With HSE06-D3(BJ)//r2SCAN+rVV10, we obtain for the etch step (*Si)SiF3 + Cl(g) → *Si• + SiClF3(g) (Cl• breaking the last Si-Si back bond; once the site has reacted with 2 F2) on (110) surface of silicon with one F atop every top-layer Si atom (1.25 nm² cell) (remark: not checked against measurements) a desorption energy of the gaseous product of 0.29 eV.

With RPBE//r2SCAN+rVV10, we obtain for the etch step *IrF5 + *F → IrF6(g) (the Ir is an adatom, and takes F from the terrace) on F-covered Ir(111) (8.8 F atoms per nm² on the terrace) (1.02 nm² cell) (remark: not checked against measurements; the open-shell product is less sure; the path was followed in a higher electronic state) a desorption energy of the gaseous product of 0.43 eV.